Calculated properties

amorphous phase of InGaZnO4 (270 K/ps quench), O vacancy (charge +1; the missing O was bonded to 2 In and 2 Zn; nearest metals Zn at 1.8 Å, In at 2.0 Å, Zn at 2.1 Å, In at 2.4 Å and Ga at 3.4 Å); r2SCAN (remark: not checked against measurements; a learned potential made the glass; it may ionize in a larger cell; this form is never the stable one in HSE06); overall ESR hyperfine broadening from In, Ga and H nuclei (standard deviation σ) 235.9 mT; square root of the second central moment of the full EPR spectrum due to In, Ga and H hyperfine interactions without the nucleus contributing most 39.8 mT; PR_spin (fraction of cell, ≈170 atoms) 0.092